Simulation summary

## rhombohedral CrN$_4$Ti$_2$Zr (R3m)
DFT (PBEsol) results
calculated E$_{gap}$: 0.00 eV

## SrLa5In4 (P4/mmm)
DFT (r2SCAN) results
calculated E$_{gap}$: 0.00 eV

## MgNiSc, slab cut parallel to the (001) plane, around 8 Å in thickness, indices relative to the ordered structure's axes, outermost Mg exchanged for Cd
PBEsol+DMFT results
calculated E$_{gap}$: 0.00 eV

## NbRh2Al3 (P4/mmm)
hybrid DFT (HSE06) results
calculated E$_{gap}$: 0.00 eV

## rhombohedral InPt$_4$Sc$_3$ (10-10) (R-3m), t$_{film}$ = 5.3 Å
DFT (r2SCAN) results
calculated E$_{gap}$: 0.00 eV

## cubic AuTiZn$_2$ (110) (F-43m), t$_{film}$ = 8.8 Å
hybrid DFT (HSE06) results
calculated E$_{gap}$: 0.00 eV

## MgCd2STe2 (Imm2), (010) surface, 13.2 Å film
DFT (r2SCAN) results
calculated E$_{gap}$: 1.96 eV

## rhombohedral LiLuSe$_2$ (R-3m)
DFT (r2SCAN) results
calculated E$_{gap}$: 2.08 eV